DFT results

ScAgS2 (space group R3m), (11-20) surface, 7.4 Å film; PBEsol; electron affinity χ 4.0 eV
NbTaN₂ (space group P31m); PET-OMAD-S (machine-learned potential); average volume per atom 11 Å3/atom
Cu₂SrO₂ (space group Fddd), point defect Cl_{O}, 1 in 12; MS2; net magnetic moment of the simulation cell (spin only) 1 Bohr magnetons; largest single-site spin moment (m_max) 0.208 Bohr magnetons
Sn₃GeO₈ (space group Cmmm); HSE06@PBE; theoretical largest energy gap near the Fermi level 2.691 eV; theoretical HOMO-LUMO gap 2.691 eV